Sc2GaAlTe6 (space group #31) was studied in r²SCAN, intrinsic part, bands filled at 300 K, where its spin-Hall conductivity (SHC) at the r²SCAN level equals 3 ħ/e S/cm and its r2SCAN spin Hall conductivity with spin polarization parallel to the spin current equals 1 ħ/e S/cm.